r2SCAN run on Ti2AlO [P6_3/mmc], neutral titanium on the aluminum site, 32-atom supercell finished: DOS near EF (about ±0.4 eV) = 0.533 states/eV per atom
r2SCAN run on Rh2CuSi [Fm-3m] finished: DOS near EF (about ±0.4 eV) = 0.417 states/eV per atom
HSE06 run on Sc5Ge3 [P6_3/mcm], zirconium substituting for scandium (8-fold site), 1/20 substitution finished: DOS near EF (about ±0.4 eV) = 0.441 states/eV per atom
r²SCAN+SOC run on Zr3AgZn2 [P4/mmm], neutral zirconium monovacancy (8-fold site), 24-atom supercell finished: DOS near EF (about ±0.4 eV) = 0.842 states/eV per atom
HSE06 run on Mo6AgSe8 [R-3], neutral selenium monovacancy (next to 4 Mo), 30-atom supercell finished: DOS near EF (about ±0.4 eV) = 0.358 states/eV per atom
HSE12 run on Ba6FeCoC8 [P-1] finished: DOS near EF (about ±0.4 eV) = 0.244 states/eV per atom, spin polarization near the Fermi level = -6.11 %, largest on-site spin moment = 2.317 Bohr magnetons
PBEsol run on ZrRh2Cu [Fm-3m], lithium substituting for copper, 1/8 substitution finished: DOS near EF (about ±0.4 eV) = 0.661 states/eV per atom
r2SCAN run on La6Bi2AsTe3 [P-1], neutral lanthanum monovacancy (next to 1 As, 2 Bi and 3 Te), 36-atom supercell finished: DOS near EF (about ±0.4 eV) = 0.392 states/eV per atom
PBEsol run on Ru7B3 [P6_3mc], oxygen substituting for boron, 1/12 substitution finished: DOS near EF (about ±0.4 eV) = 0.850 states/eV per atom
HISS run on Nb3MoS7Se [R3m] finished: DOS near EF (about ±0.4 eV) = 0.471 states/eV per atom
HSE06 run on Zr2TiTe6, neutral tellurium monovacancy (next to 2 Ti and 1 Zr) in a sheet, 27-atom supercell finished: DOS near EF (about ±0.4 eV) = 0.320 states/eV per atom
r2SCAN run on DyFe4Cu3O12 [Im-3], neutral iron monovacancy, 40-atom supercell finished: DOS near EF (about ±0.4 eV) = 0.395 states/eV per atom, spin polarization near the Fermi level = -46.90 %, total spin magnetic moment of the cell = 29.59 Bohr magnetons, largest on-site spin moment = 4.896 Bohr magnetons